Relaxed structures from a DFT study of In at the Σ7 (0001) twist grain boundary in hcp Ru

They can include metastable forms and reference structures, such as a clean host or a free molecule. Learned potentials proposed many of the starting structures, and made any amorphous part.

A periodic cell (InRu251), relaxed in r2SCAN with the first 42 atoms held:
252
Lattice="12.3917 0 0 -6.1959 10.7316 0 0 0 25.8435" pbc="T T T"
Ru 8.261 0 1.094
Ru 2.065 3.577 1.094
Ru -4.131 7.154 1.094
Ru 5.596 0.525 1.155
Ru 2.943 1.006 1.155
Ru 0.365 1.547 1.186
Ru 10.049 2.046 1.155
Ru 7.354 2.487 1.186
Ru 4.674 3.119 1.186
Ru -0.6 4.102 1.155
Ru 9.139 4.584 1.155
Ru 6.561 5.124 1.186
Ru 3.853 5.623 1.155
Ru 1.158 6.065 1.186
Ru -1.523 6.697 1.186
Ru 5.596 7.679 1.155
Ru 2.943 8.161 1.155
Ru 0.365 8.702 1.186
Ru -2.343 9.2 1.155
Ru -5.039 9.642 1.186
Ru 4.674 10.274 1.186
Ru 4.131 0 24.749
Ru 6.796 0.525 24.688
Ru 9.449 1.006 24.688
Ru -0.365 1.547 24.658
Ru 2.343 2.046 24.688
Ru 5.038 2.487 24.658
Ru 7.718 3.119 24.658
Ru -2.065 3.577 24.749
Ru 0.6 4.102 24.688
Ru 3.253 4.584 24.688
Ru 5.831 5.124 24.658
Ru 8.539 5.623 24.688
Ru -1.158 6.065 24.658
Ru 1.522 6.697 24.658
Ru 4.131 7.154 24.749
Ru 6.796 7.679 24.688
Ru -2.943 8.161 24.688
Ru -0.365 8.702 24.658
Ru 2.343 9.2 24.688
Ru 5.038 9.642 24.658
Ru -4.674 10.274 24.658
Ru 11.218 1.038 3.25
Ru 5.883 2.043 3.25
Ru 1.484 7.652 3.25
Ru 1.484 0.492 3.26
Ru 8.563 1.527 3.255
Ru 3.235 2.552 3.254
Ru 0.592 3.076 3.254
Ru 10.322 3.578 3.293
Ru 7.681 4.073 3.253
Ru 5.027 4.617 3.26
Ru 2.367 5.104 3.255
Ru -0.317 5.624 3.26
Ru -2.961 6.13 3.256
Ru 6.787 6.653 3.256
Ru 4.132 7.158 3.293
Ru -1.172 8.194 3.254
Ru -3.829 8.681 3.256
Ru 5.881 9.198 3.253
Ru 3.235 9.707 3.254
Ru 0.591 10.23 3.254
Ru -2.065 10.729 3.293
Ru 8.261 0 5.363
Ru 5.606 0.509 5.379
Ru 2.953 1.011 5.366
Ru 0.295 1.521 5.374
Ru 10.029 2.045 5.378
Ru 7.375 2.549 5.389
Ru 4.731 3.072 5.374
Ru 2.065 3.577 5.382
Ru -0.602 4.092 5.366
Ru 9.148 4.6 5.378
Ru 6.496 5.111 5.394
Ru 3.845 5.63 5.366
Ru 1.17 6.138 5.374
Ru -1.478 6.647 5.393
Ru -4.131 7.155 5.364
Ru 5.606 7.665 5.379
Ru 2.953 8.178 5.379
Ru 0.302 8.69 5.389
Ru -2.362 9.199 5.379
Ru -5.017 9.705 5.393
Ru 4.715 10.225 5.389
Ru 1.477 0.509 7.535
Ru 11.21 1.025 7.524
Ru 8.558 1.533 7.544
Ru 5.898 2.044 7.524
Ru 3.27 2.532 7.458
Ru 0.556 3.056 7.458
Ru 7.672 4.084 7.529
Ru 5.015 4.604 7.536
Ru 2.366 5.145 7.458
Ru -0.3 5.62 7.535
Ru -2.957 6.134 7.54
Ru 6.788 6.647 7.541
Ru 1.477 7.665 7.524
Ru -1.179 8.181 7.529
Ru -3.835 8.683 7.541
Ru 5.894 9.199 7.529
Ru 3.242 9.708 7.543
Ru 0.588 10.224 7.544
Ru 10.321 3.58 7.553
Ru 4.133 7.157 7.553
Ru -2.067 10.727 7.553
Ru 8.26 0 9.622
Ru -4.131 7.154 9.627
Ru 5.601 0.505 9.668
Ru 2.966 0.978 9.677
Ru 0.283 1.493 9.673
Ru 10.027 2.051 9.667
Ru 7.356 2.535 9.67
Ru 4.76 3.077 9.673
In 2.064 3.578 9.65
Ru -0.637 4.097 9.678
Ru 9.165 4.6 9.669
Ru 6.514 5.115 9.666
Ru 3.864 5.658 9.677
Ru 1.15 6.162 9.673
Ru -1.492 6.662 9.666
Ru 5.595 7.649 9.669
Ru 2.958 8.177 9.667
Ru 0.322 8.681 9.67
Ru -2.37 9.215 9.669
Ru -5.025 9.686 9.666
Ru 4.712 10.248 9.67
Ru 1.517 0.44 11.741
Ru 11.222 1.081 11.743
Ru 5.843 2.026 11.744
Ru 7.715 4.037 11.736
Ru 5.054 4.672 11.742
Ru -0.38 5.621 11.742
Ru 1.519 7.627 11.743
Ru -1.159 8.242 11.737
Ru 5.832 9.187 11.737
Ru 8.536 1.531 11.768
Ru -2.069 3.583 11.841
Ru -2.943 6.151 11.773
Ru 6.796 6.627 11.773
Ru 4.136 7.154 11.841
Ru -3.857 8.685 11.773
Ru 3.252 9.728 11.768
Ru 0.6 10.206 11.768
Ru -2.07 10.727 11.84
Ru 3.27 2.546 11.866
Ru 0.568 3.049 11.866
Ru 2.355 5.137 11.865
Ru 8.261 0 14.021
Ru 2.065 3.577 14.018
Ru -4.131 7.154 14.019
Ru 10.873 0.457 14.117
Ru 1.162 1.091 14.115
Ru 3.865 1.526 14.098
Ru 6.56 2.031 14.117
Ru 9.135 2.569 14.086
Ru -0.61 3.043 14.098
Ru 4.669 4.037 14.116
Ru 7.353 4.662 14.113
Ru -2.345 5.108 14.088
Ru 0.366 5.6 14.115
Ru 2.942 6.159 14.099
Ru 5.598 6.629 14.088
Ru -1.519 7.612 14.113
Ru 1.156 8.24 14.116
Ru 3.855 8.689 14.086
Ru 6.559 9.185 14.113
Ru -3.252 9.722 14.088
Ru -0.597 10.201 14.086
Ru 6.788 0.5 16.184
Ru 9.433 1.025 16.184
Ru -0.312 1.532 16.187
Ru 2.371 2.05 16.195
Ru 5.026 2.54 16.187
Ru 7.68 3.082 16.183
Ru 10.319 3.579 16.231
Ru 0.591 4.075 16.195
Ru 3.236 4.604 16.195
Ru 5.882 5.112 16.183
Ru 8.563 5.627 16.185
Ru -1.172 6.114 16.183
Ru 1.484 6.658 16.187
Ru 4.137 7.16 16.231
Ru 6.789 7.657 16.185
Ru -2.958 8.178 16.185
Ru -0.313 8.686 16.183
Ru 2.37 9.204 16.183
Ru 5.027 9.693 16.183
Ru -4.708 10.235 16.183
Ru -2.062 10.723 16.23
Ru 8.261 -0.001 18.291
Ru 10.912 0.504 18.319
Ru 1.178 1.025 18.322
Ru 3.836 1.528 18.31
Ru 6.498 2.042 18.319
Ru 9.148 2.552 18.309
Ru -0.594 3.067 18.311
Ru 2.065 3.576 18.295
Ru 4.718 4.083 18.323
Ru 7.372 4.604 18.32
Ru -2.362 5.109 18.311
Ru 0.3 5.62 18.322
Ru 2.954 6.133 18.31
Ru 5.606 6.644 18.311
Ru -4.13 7.154 18.292
Ru -1.479 7.658 18.32
Ru 1.177 8.182 18.319
Ru 3.833 8.686 18.31
Ru 6.498 9.197 18.32
Ru -3.244 9.707 18.31
Ru -0.59 10.221 18.31
Ru 4.131 -0.001 20.484
Ru 6.788 0.509 20.467
Ru 9.439 1.022 20.467
Ru -0.301 1.532 20.455
Ru 2.363 2.045 20.468
Ru 5.019 2.549 20.455
Ru 7.675 3.072 20.456
Ru -2.066 3.576 20.484
Ru 0.591 4.085 20.467
Ru 3.243 4.6 20.468
Ru 5.895 5.11 20.457
Ru 8.557 5.623 20.467
Ru -1.177 6.127 20.457
Ru 1.479 6.649 20.455
Ru 4.131 7.155 20.484
Ru 6.788 7.664 20.467
Ru -2.952 8.176 20.468
Ru -0.301 8.687 20.456
Ru 2.362 9.2 20.467
Ru 5.02 9.704 20.456
Ru -4.717 10.225 20.456
Ru 8.261 -0.001 22.549
Ru 2.065 3.576 22.548
Ru -4.131 7.154 22.548
Ru 10.905 0.494 22.59
Ru 1.17 1.039 22.592
Ru 3.826 1.526 22.59
Ru 6.51 2.042 22.59
Ru 9.154 2.551 22.59
Ru -0.592 3.076 22.59
Ru 4.709 4.071 22.591
Ru 7.366 4.615 22.592
Ru -2.369 5.103 22.59
Ru 0.314 5.619 22.591
Ru 2.959 6.128 22.591
Ru 5.604 6.653 22.59
Ru -1.486 7.648 22.591
Ru 1.17 8.193 22.591
Ru 3.827 8.681 22.59
Ru 6.51 9.197 22.592
Ru -3.237 9.705 22.59
Ru -0.592 10.229 22.59

A periodic cell (InRu251), relaxed in r2SCAN with the first 42 atoms held:
252
Lattice="12.3917 0 0 -6.1959 10.7316 0 0 0 25.8435" pbc="T T T"
Ru 8.261 0 1.094
Ru 2.065 3.577 1.094
Ru -4.131 7.154 1.094
Ru 5.596 0.525 1.155
Ru 2.943 1.006 1.155
Ru 0.365 1.547 1.186
Ru 10.049 2.046 1.155
Ru 7.354 2.487 1.186
Ru 4.674 3.119 1.186
Ru -0.6 4.102 1.155
Ru 9.139 4.584 1.155
Ru 6.561 5.124 1.186
Ru 3.853 5.623 1.155
Ru 1.158 6.065 1.186
Ru -1.523 6.697 1.186
Ru 5.596 7.679 1.155
Ru 2.943 8.161 1.155
Ru 0.365 8.702 1.186
Ru -2.343 9.2 1.155
Ru -5.039 9.642 1.186
Ru 4.674 10.274 1.186
Ru 4.131 0 24.749
Ru 6.796 0.525 24.688
Ru 9.449 1.006 24.688
Ru -0.365 1.547 24.658
Ru 2.343 2.046 24.688
Ru 5.038 2.487 24.658
Ru 7.718 3.119 24.658
Ru -2.065 3.577 24.749
Ru 0.6 4.102 24.688
Ru 3.253 4.584 24.688
Ru 5.831 5.124 24.658
Ru 8.539 5.623 24.688
Ru -1.158 6.065 24.658
Ru 1.522 6.697 24.658
Ru 4.131 7.154 24.749
Ru 6.796 7.679 24.688
Ru -2.943 8.161 24.688
Ru -0.365 8.702 24.658
Ru 2.343 9.2 24.688
Ru 5.038 9.642 24.658
Ru -4.674 10.274 24.658
Ru 5.881 2.044 3.249
Ru 5.024 4.619 3.249
Ru -1.168 8.197 3.25
Ru 4.131 0.001 3.297
Ru 1.487 0.495 3.252
Ru 11.223 1.04 3.251
Ru 8.566 1.528 3.261
Ru 3.237 2.552 3.253
Ru 0.594 3.077 3.251
Ru -2.066 3.579 3.298
Ru 7.683 4.073 3.256
Ru 2.37 5.106 3.254
Ru -0.312 5.623 3.26
Ru -2.959 6.129 3.256
Ru 6.787 6.654 3.259
Ru 4.132 7.157 3.298
Ru 1.488 7.65 3.253
Ru -3.828 8.685 3.253
Ru 5.882 9.199 3.253
Ru 3.237 9.707 3.255
Ru 0.593 10.231 3.254
Ru 8.266 0.004 5.364
Ru 5.607 0.51 5.376
Ru 2.956 1.025 5.379
Ru 0.308 1.535 5.392
Ru 10.035 2.037 5.373
Ru 7.371 2.54 5.376
Ru 4.72 3.073 5.391
Ru 2.072 3.579 5.359
Ru -0.577 4.089 5.368
Ru 9.153 4.601 5.395
Ru 6.491 5.116 5.38
Ru 3.838 5.625 5.378
Ru 1.18 6.128 5.391
Ru -1.466 6.66 5.374
Ru -4.132 7.164 5.356
Ru 5.611 7.663 5.381
Ru 2.957 8.178 5.38
Ru 0.307 8.691 5.388
Ru -2.359 9.205 5.381
Ru -5.016 9.707 5.389
Ru 4.722 10.226 5.389
Ru 1.483 0.51 7.53
Ru 11.222 1.025 7.52
Ru 8.559 1.534 7.536
Ru 5.896 2.044 7.521
Ru 3.249 2.561 7.543
Ru 0.602 3.073 7.529
Ru -2.043 3.565 7.484
Ru 7.656 4.077 7.466
Ru 5.019 4.611 7.524
Ru 2.367 5.113 7.539
Ru -0.298 5.626 7.523
Ru -2.943 6.163 7.471
Ru 6.791 6.646 7.543
Ru 1.485 7.665 7.525
Ru -1.17 8.193 7.519
Ru -3.834 8.696 7.534
Ru 5.898 9.201 7.529
Ru 3.247 9.711 7.537
Ru 0.596 10.227 7.538
Ru 4.135 0.004 7.559
Ru 4.134 7.159 7.558
Ru 8.268 -0.001 9.621
Ru 2.06 3.58 9.623
Ru -4.14 7.202 9.632
Ru 5.613 0.515 9.667
Ru 2.965 1.033 9.664
Ru 0.318 1.545 9.665
Ru 10.046 2.008 9.661
Ru 7.343 2.504 9.671
Ru 4.72 3.087 9.67
Ru -0.538 4.079 9.662
In 9.162 4.614 9.736
Ru 6.478 5.122 9.675
Ru 3.844 5.627 9.667
Ru 1.179 6.122 9.663
Ru -1.443 6.705 9.659
Ru 5.608 7.661 9.666
Ru 2.966 8.185 9.665
Ru 0.315 8.692 9.666
Ru -2.365 9.211 9.669
Ru -5.014 9.695 9.669
Ru 4.715 10.25 9.67
Ru 1.526 0.479 11.735
Ru 11.247 1.084 11.742
Ru 5.828 2.031 11.74
Ru 5.036 4.679 11.747
Ru -0.353 5.621 11.725
Ru 1.53 7.619 11.736
Ru -1.147 8.263 11.731
Ru 5.837 9.187 11.739
Ru 4.133 0.008 11.83
Ru 8.561 1.533 11.757
Ru 3.259 2.577 11.769
Ru 0.595 3.065 11.774
Ru 2.343 5.117 11.766
Ru 6.805 6.641 11.76
Ru 4.135 7.158 11.831
Ru -3.865 8.704 11.777
Ru 3.257 9.725 11.77
Ru 0.608 10.215 11.772
Ru 7.645 3.983 11.889
Ru -2.904 6.269 11.904
Ru -2.002 3.537 11.953
Ru 2.064 3.571 14.024
Ru 8.251 7.162 14.047
Ru 2.06 10.72 14.019
Ru 10.86 0.449 14.116
Ru 1.152 1.072 14.118
Ru 3.843 1.528 14.081
Ru 6.553 2.025 14.12
Ru 9.124 2.558 14.089
Ru -0.598 3.03 14.092
Ru 4.671 4.029 14.118
Ru -2.344 5.096 14.088
Ru 0.353 5.598 14.107
Ru 2.936 6.143 14.079
Ru 5.585 6.616 14.082
Ru -1.542 7.592 14.11
Ru 1.145 8.235 14.111
Ru 3.846 8.682 14.083
Ru 6.553 9.174 14.117
Ru -3.253 9.722 14.088
Ru -0.606 10.199 14.082
Ru 7.342 4.674 14.159
Ru 6.783 0.494 16.183
Ru 9.426 1.02 16.187
Ru -0.319 1.522 16.191
Ru 2.362 2.044 16.183
Ru 5.02 2.532 16.183
Ru 7.676 3.079 16.194
Ru 10.322 3.564 16.243
Ru 0.585 4.072 16.185
Ru 3.23 4.598 16.182
Ru 5.869 5.112 16.201
Ru 8.564 5.626 16.205
Ru -1.175 6.105 16.184
Ru 1.477 6.654 16.178
Ru 4.125 7.15 16.225
Ru 6.775 7.649 16.196
Ru -2.963 8.176 16.189
Ru -0.319 8.683 16.186
Ru 2.361 9.198 16.18
Ru 5.019 9.688 16.185
Ru -4.715 10.229 16.184
Ru -2.068 10.726 16.224
Ru 10.907 0.499 18.326
Ru 1.173 1.022 18.319
Ru 3.829 1.526 18.307
Ru 6.491 2.038 18.32
Ru 9.143 2.547 18.314
Ru -0.592 3.061 18.312
Ru 2.06 3.572 18.291
Ru 4.709 4.076 18.322
Ru 7.366 4.601 18.329
Ru -2.363 5.102 18.317
Ru 0.298 5.615 18.325
Ru 2.946 6.127 18.306
Ru 5.596 6.643 18.316
Ru 8.255 7.154 18.297
Ru -1.483 7.655 18.32
Ru 1.172 8.177 18.318
Ru 3.828 8.681 18.308
Ru 6.492 9.195 18.322
Ru -3.246 9.706 18.311
Ru -0.596 10.218 18.307
Ru 2.06 10.726 18.292
Ru 6.784 0.506 20.467
Ru 9.436 1.019 20.467
Ru -0.304 1.529 20.456
Ru 2.359 2.044 20.467
Ru 5.016 2.546 20.456
Ru 7.671 3.068 20.456
Ru 10.324 3.574 20.486
Ru 0.59 4.083 20.466
Ru 3.24 4.597 20.467
Ru 5.89 5.108 20.458
Ru 8.556 5.622 20.467
Ru -1.178 6.124 20.455
Ru 1.477 6.647 20.456
Ru 4.126 7.152 20.484
Ru 6.783 7.662 20.469
Ru -2.955 8.175 20.468
Ru -0.304 8.686 20.456
Ru 2.358 9.197 20.467
Ru 5.015 9.7 20.459
Ru -4.719 10.223 20.457
Ru -2.068 10.729 20.483
Ru 2.063 3.575 22.549
Ru 8.259 7.152 22.548
Ru 2.063 10.729 22.549
Ru 10.904 0.493 22.592
Ru 1.169 1.037 22.591
Ru 3.825 1.524 22.59
Ru 6.508 2.041 22.592
Ru 9.153 2.549 22.589
Ru -0.593 3.074 22.589
Ru 4.708 4.069 22.591
Ru 7.365 4.615 22.592
Ru -2.37 5.103 22.589
Ru 0.313 5.619 22.592
Ru 2.957 6.126 22.59
Ru 5.602 6.651 22.591
Ru -1.487 7.647 22.591
Ru 1.169 8.191 22.591
Ru 3.825 8.679 22.591
Ru 6.508 9.196 22.591
Ru -3.239 9.704 22.591
Ru -0.593 10.229 22.59

A periodic cell (InRu251), relaxed in r2SCAN with the first 42 atoms held:
252
Lattice="12.3917 0 0 -6.1959 10.7316 0 0 0 25.8435" pbc="T T T"
Ru 8.261 0 1.094
Ru 2.065 3.577 1.094
Ru -4.131 7.154 1.094
Ru 5.596 0.525 1.155
Ru 2.943 1.006 1.155
Ru 0.365 1.547 1.186
Ru 10.049 2.046 1.155
Ru 7.354 2.487 1.186
Ru 4.674 3.119 1.186
Ru -0.6 4.102 1.155
Ru 9.139 4.584 1.155
Ru 6.561 5.124 1.186
Ru 3.853 5.623 1.155
Ru 1.158 6.065 1.186
Ru -1.523 6.697 1.186
Ru 5.596 7.679 1.155
Ru 2.943 8.161 1.155
Ru 0.365 8.702 1.186
Ru -2.343 9.2 1.155
Ru -5.039 9.642 1.186
Ru 4.674 10.274 1.186
Ru 4.131 0 24.749
Ru 6.796 0.525 24.688
Ru 9.449 1.006 24.688
Ru -0.365 1.547 24.658
Ru 2.343 2.046 24.688
Ru 5.038 2.487 24.658
Ru 7.718 3.119 24.658
Ru -2.065 3.577 24.749
Ru 0.6 4.102 24.688
Ru 3.253 4.584 24.688
Ru 5.831 5.124 24.658
Ru 8.539 5.623 24.688
Ru -1.158 6.065 24.658
Ru 1.522 6.697 24.658
Ru 4.131 7.154 24.749
Ru 6.796 7.679 24.688
Ru -2.943 8.161 24.688
Ru -0.365 8.702 24.658
Ru 2.343 9.2 24.688
Ru 5.038 9.642 24.658
Ru -4.674 10.274 24.658
Ru 4.133 0.008 3.301
Ru 1.486 0.499 3.251
Ru 11.223 1.046 3.253
Ru 8.567 1.535 3.251
Ru 5.882 2.051 3.254
Ru 3.237 2.558 3.256
Ru 0.59 3.083 3.252
Ru -2.064 3.586 3.297
Ru 7.684 4.08 3.258
Ru 5.025 4.624 3.254
Ru 2.368 5.113 3.259
Ru -0.314 5.628 3.253
Ru -2.958 6.136 3.256
Ru 6.791 6.662 3.251
Ru 4.131 7.164 3.294
Ru 1.487 7.655 3.254
Ru -1.17 8.2 3.255
Ru -3.826 8.689 3.255
Ru 5.882 9.205 3.253
Ru 3.237 9.713 3.255
Ru 0.593 10.235 3.252
Ru 8.266 0.013 5.363
Ru 5.611 0.512 5.37
Ru 2.951 1.026 5.37
Ru 0.304 1.546 5.392
Ru 10.036 2.059 5.378
Ru 7.387 2.564 5.379
Ru 4.719 3.084 5.4
Ru 2.059 3.595 5.354
Ru -0.589 4.1 5.378
Ru 9.151 4.612 5.381
Ru 6.513 5.133 5.378
Ru 3.83 5.647 5.368
Ru 1.181 6.138 5.393
Ru -1.474 6.663 5.39
Ru -4.125 7.169 5.362
Ru 5.608 7.679 5.38
Ru 2.957 8.192 5.378
Ru 0.307 8.7 5.392
Ru -2.356 9.216 5.382
Ru -5.016 9.715 5.39
Ru 4.72 10.241 5.39
Ru 1.48 0.525 7.523
Ru 11.22 1.051 7.532
Ru 8.565 1.555 7.537
Ru 5.922 2.046 7.459
Ru 3.218 2.564 7.468
Ru 0.588 3.092 7.535
Ru 7.678 4.103 7.53
Ru 5.027 4.658 7.455
Ru 2.37 5.131 7.543
Ru -0.297 5.644 7.528
Ru -2.944 6.154 7.537
Ru 6.796 6.672 7.535
Ru 1.484 7.681 7.53
Ru -1.171 8.202 7.529
Ru -3.825 8.709 7.539
Ru 5.899 9.22 7.531
Ru 3.247 9.733 7.542
Ru 0.594 10.243 7.539
Ru 4.138 0.022 7.56
Ru -2.062 3.6 7.558
Ru 4.132 7.178 7.554
Ru 8.265 0.03 9.624
Ru 2.028 3.614 9.631
Ru -4.122 7.181 9.618
Ru 5.626 0.492 9.686
Ru 2.942 1.012 9.666
Ru 0.323 1.563 9.672
Ru 10.02 2.075 9.669
Ru 7.415 2.565 9.68
In 4.722 3.132 9.684
Ru -0.577 4.105 9.669
Ru 9.169 4.636 9.66
Ru 6.556 5.179 9.68
Ru 3.817 5.7 9.691
Ru 1.178 6.144 9.668
Ru -1.476 6.687 9.667
Ru 5.61 7.688 9.667
Ru 2.976 8.209 9.664
Ru 0.321 8.729 9.672
Ru -2.354 9.228 9.668
Ru -5.011 9.733 9.665
Ru 4.716 10.27 9.664
Ru 1.523 0.491 11.743
Ru 11.238 1.125 11.742
Ru 7.739 4.085 11.731
Ru -0.347 5.645 11.742
Ru 1.53 7.653 11.732
Ru -1.147 8.275 11.745
Ru 5.845 9.232 11.734
Ru 4.133 0.02 11.836
Ru 8.551 1.56 11.771
Ru 0.598 3.089 11.771
Ru -2.059 3.605 11.833
Ru 2.336 5.135 11.768
Ru -2.926 6.184 11.776
Ru 6.827 6.695 11.759
Ru 4.134 7.205 11.834
Ru -3.834 8.723 11.765
Ru 3.266 9.769 11.775
Ru 0.605 10.231 11.78
Ru 5.843 2.067 11.864
Ru 3.219 2.59 11.881
Ru 5.103 4.83 11.88
Ru 2.048 3.558 14.031
Ru 8.267 7.127 14.025
Ru 2.062 10.705 14.023
Ru 10.863 0.424 14.108
Ru 1.15 1.05 14.122
Ru 3.849 1.478 14.113
Ru 6.568 1.975 14.148
Ru 9.133 2.546 14.091
Ru -0.617 3.019 14.082
Ru 4.623 3.946 14.101
Ru 7.346 4.613 14.117
Ru -2.362 5.085 14.083
Ru 0.353 5.57 14.123
Ru 2.932 6.122 14.095
Ru 5.567 6.583 14.052
Ru -1.532 7.577 14.11
Ru 1.15 8.2 14.116
Ru 3.843 8.665 14.084
Ru 6.546 9.145 14.113
Ru -3.261 9.688 14.092
Ru -0.613 10.171 14.09
Ru 6.782 0.46 16.203
Ru 9.427 0.998 16.184
Ru -0.322 1.507 16.185
Ru 2.357 2.025 16.194
Ru 5.02 2.506 16.201
Ru 7.679 3.058 16.194
Ru 10.321 3.55 16.226
Ru 0.578 4.05 16.197
Ru 3.232 4.573 16.183
Ru 5.87 5.078 16.181
Ru 8.55 5.601 16.182
Ru -1.18 6.088 16.184
Ru 1.477 6.63 16.186
Ru 4.13 7.124 16.216
Ru 6.778 7.623 16.182
Ru -2.966 8.151 16.184
Ru -0.32 8.657 16.189
Ru 2.361 9.177 16.183
Ru 5.019 9.665 16.181
Ru -4.719 10.205 16.181
Ru -2.071 10.697 16.238
Ru 10.907 0.483 18.318
Ru 1.17 1.004 18.32
Ru 3.827 1.507 18.313
Ru 6.494 2.019 18.326
Ru 9.145 2.532 18.311
Ru -0.598 3.045 18.312
Ru 2.059 3.558 18.294
Ru 4.711 4.061 18.323
Ru 7.365 4.584 18.323
Ru -2.37 5.087 18.306
Ru 0.294 5.599 18.321
Ru 2.948 6.112 18.314
Ru 5.599 6.622 18.305
Ru 8.254 7.133 18.293
Ru -1.485 7.637 18.32
Ru 1.171 8.159 18.321
Ru 3.829 8.662 18.305
Ru 6.491 9.174 18.316
Ru -3.251 9.685 18.312
Ru -0.597 10.196 18.318
Ru 2.063 10.708 18.296
Ru 6.785 0.494 20.469
Ru 9.436 1.009 20.468
Ru -0.305 1.519 20.456
Ru 2.358 2.032 20.467
Ru 5.015 2.536 20.458
Ru 7.673 3.059 20.454
Ru 10.323 3.564 20.484
Ru 0.587 4.072 20.467
Ru 3.239 4.586 20.466
Ru 5.89 5.096 20.459
Ru 8.555 5.61 20.466
Ru -1.182 6.113 20.457
Ru 1.475 6.635 20.456
Ru 4.127 7.141 20.481
Ru 6.783 7.65 20.466
Ru -2.956 8.163 20.468
Ru -0.305 8.672 20.458
Ru 2.36 9.186 20.467
Ru 5.016 9.69 20.454
Ru -4.721 10.212 20.456
Ru -2.069 10.717 20.485
Ru 2.063 3.57 22.548
Ru 8.259 7.147 22.549
Ru 2.063 10.724 22.549
Ru 10.904 0.487 22.591
Ru 1.168 1.032 22.592
Ru 3.825 1.519 22.59
Ru 6.508 2.036 22.591
Ru 9.153 2.544 22.591
Ru -0.594 3.069 22.59
Ru 4.708 4.065 22.59
Ru 7.364 4.61 22.592
Ru -2.372 5.097 22.59
Ru 0.312 5.613 22.591
Ru 2.957 6.121 22.591
Ru 5.602 6.646 22.587
Ru -1.488 7.642 22.592
Ru 1.169 8.186 22.591
Ru 3.826 8.673 22.59
Ru 6.508 9.19 22.591
Ru -3.24 9.698 22.591
Ru -0.593 10.223 22.59
